First-principles data

1. TaAu₅(1 0 0) surface (#12), 6.0 Å thin film: MACE-MPA-0 (machine-learned potential) surface energy per unit area 0.79 J m⁻²
2. Sc₆Se₂S₃ (#12), P replacing S (site 2 of 2), substituted fraction x = 1/9: SevenNet-l3i5 (machine-learned potential) substitution energy 0.47 eV
3. Cs₂Cu₂SSe(0 1 0) surface (#38), 10.7 Å thin film: HSE12s calculated direct gap E_g,dir 2.065 eV
4. Bi₂Sb₂As₃P (#8): r2SCAN meta-GGA formation energy 0.02 eV per atom
5. LaRuZn(101̄0) surface (#189), 18.0 Å thin film: r2SCAN meta-GGA calculated VBM–CBM gap 0.00 eV
6. SnInSbTe₄ (#160), two-dimensional (2D) nanosheet, 2L: r2SCAN+rVV10 (remark: doubtful) E_vac − E_VBM 5.35 eV
7. Cs3AuO (P63/mmc): DFT (PBEsol) elastic constant C11 22.33 GPa, elastic constant C12 7.11 GPa, elastic constant C13 3.37 GPa, elastic constant C33 27.75 GPa, elastic constant C44 -0.30 GPa
8. CoCuSn₄, film, in (112̄0) orientation,, t_film ≈ 9 Å, surface ∥ parent {110}_cubic, outermost Sn → Ag: DFT (PBEsol) work function Φ 4.37 eV